* shorted PbTiO₃-based FeCAP (P4mm phase, (001) orientation) with Ag(001) electrodes, 16 cation planes thick, ending in TiO2 below and PbO above, fcc Ag strained to fit the film, abrupt single-domain model, polarized toward the top interface, reached by spontaneous reversal from the opposite polarity, at the interface that the polarization points toward: r2SCAN+rVV10 (remark: not checked against measurements; the electrode is strained by up to 5.0%; the film reconstructed here) out-of-plane separation Δz between the film's outermost cations and the electrode's terminating plane 2.69 Å, Δz_buckling (first electrode layer) 0.26 Å, σ_Bader (electrode half next to the interface) -1.05 e/nm², avg. Bader charge, outermost film O -1.18 e, z(outermost O) − z(outermost cations) in the film (z pointing outward) -0.36 Å